First-principles data

Formula; Symmetry; System; Method; Remark; Result; observed
CoCu₃; Pm-3m; noncollinear tetrahedral spin configuration; AM05; -; net magnetization 0.0 μB/atom; -
Hf₃S₅Te; P31m; -; rev-vdW-DF2; -; effective mass of electrons 0.53 m0; -
Fe₃Rh₂; P4/mmm; -; PBEsol; -; net magnetization 2.2 μB/atom; Fe0.6Rh0.4 (alloy): saturation moment per atom 2.26 μB (0 K)
AgBi₃O₆; P2/m; in the unit cell of CuBi₃O₆; HSE06; -; computed energy band gap 1.6 eV; -
Al2Si2O7; P21/c; -; MACE-MPA-0 (machine-learned potential); without LO-TO splitting; highest optical phonon frequency at Γ 1174 1/cm; -
Fe2Co2Ni5; C2/m; -; MACE-MPA-0 (machine-learned potential); -; lowest zone-centre optic mode frequency (negative when imaginary) 158.0 1/cm; -
Ta₂Ru₅; R-3m; -; HSE06; -; V/N 15 Å3/atom; -
MnIr₈; I4/mmm; -; LDA; -; "N(E) within ~0.2 eV of EF 0.900 states/eV per atom; spin polarization near EF 2.16 %; maximum local spin moment 2.221 μ_B"; -
CaAl₂As₂; P6₃/mmc; in the unit cell of CaTl₂As₂; r2SCAN; -; incompressibility 23 GPa; -
vanadium(IV) carbide (VC); P-6m2; -; r2SCAN; -; incompressibility 287 GPa; -
CaAuF₅; P-1; -; PBE0+SOC; -; V/N 19 Å3/atom; -
Ag₄Fe₂Sn₂Se₇S; Pm; at 2 GPa; r2SCAN; -; "longest S–X distance (X = first-shell neighbor) 2.503 Å; volume change -3.524 %"; -